Q: What does optB88-vdW give for rhombohedral scandium zinc nitride Sc3ZnN (R-3c, #167)?
A: The calculated band gap is 0.00 eV.

Task: estimate the vdW-DF3-opt2 result for the (11-20) surface of rhombohedral ordered CdS0.4Se0.6 (R3m, #160) (6.3 Å thick layer).
Answer: electron affinity χ 4.47 eV

Task: estimate the DFT-PBEsol result for the (10-11) surface of rhombohedral Pt4Ag intermetallic (R-3m, #166) (7.2 Å thick layer).
Answer: E_surf 2.01 J m⁻²

Task: estimate the DFT-PBEsol result for triclinic SrAs2Se2S2 (P1, #1).
Answer: vt (polycrystal) 1.371 km/s and elastic-constant Debye temperature TD 153.3 K

Q: What does DFT-r2SCAN give for a neutral vacant P site (next to 1 Al and 3 In) in rhombohedral ordered In0.25Ga0.25Al0.5P (R3m, #160) (32 atoms per supercell)?
A: The avg. 1NN radial relaxation around the defect (+ outward, − inward) is -0.181 angstrom and the displacement d_max of the most displaced host atom is 0.314 angstrom.

Q: What does DFT-HSE06 give for a neutral Yb antisite on the Al site (14-fold site) in orthorhombic YbCu4Al8 intermetallic (Immm, #71) (26 atoms per supercell)?
A: The mean density of states in a window of roughly ±0.4 eV centred on EF is 0.216 states/eV per atom.

Task: estimate the DFT-r2SCAN result for monoclinic ordered In0.25Ga0.75P0.5As0.5 (Cm, #8).
Answer: smallest interatomic separation 2.355 angstrom

Q: What does WC give for a Sn-on-Mg substitution in rhombohedral MgSc2Au4Al intermetallic (R-3m, #166) (1 of 4 replaced)?
A: The mean density of states in a window of roughly ±0.4 eV centred on EF is 0.442 states/eV per atom.

Q: What does r2SCAN+D3(BJ)-ATM give for I substituting for Se in TiSe (P-6m2) (1 in 18)?
A: The ΔE_sub is 2.47 eV.

Q: What does DFT-r2SCAN give for a Ge-on-B substitution (site 2 of 2) in monoclinic InB4Sb5 (Cm, #8) (1 of 12 replaced)?
A: The mean density of states in a window of roughly ±0.4 eV centred on EF is 0.150 states/eV per atom.

Task: estimate the DFT-PBEsol result for the (110) surface of TiNi4Al5 (P4/mmm) (8.0 Å film).
Answer: electron work function 4.61 eV

Task: estimate the PET-OMat-S (machine-learned potential) result for the (010) surface of monoclinic AuAsTe4 (C2/m, #12) (4.2 Å thick layer).
Answer: E_surf 0.18 J m⁻²

Task: estimate the DFT-r2SCAN result for a neutral vacant K site (site 2 of 2) in trigonal potassium titanium niobium oxide K3TiNb2O9 (P-3m1, #164) (30 atoms per supercell).
Answer: mean density of states in a window of roughly ±0.4 eV centred on EF 0.454 states/eV per atom

Q: What does DFT-r2SCAN give for a neutral vacant P site (next to 4 Ga) in monoclinic ordered In0.4Ga0.6P0.6Sb0.4 (Cm, #8) (30 atoms per supercell)?
A: The calculated occupied-unoccupied gap is 0.000 eV.

Task: estimate the DFT-r2SCAN result for an Au-on-W substitution in tetragonal tungstic oxide (P4/ncc, #130) (1 of 8 replaced) (remark: doubtful).
Answer: a 5.230 angstrom, length of lattice vector c 7.843 angstrom and avg. dopant–NN distance (5 neighbors) 1.951 angstrom

Task: estimate the DFT-r2SCAN result for a Mo-on-Ta substitution (site 2 of 2) in hexagonal strontium tantalum oxide SrTa4O11 (P6322, #182) (1 of 8 replaced).
Answer: net μ_spin per cell 1 μ_B and maximum atom-resolved spin moment 0.605 μ_B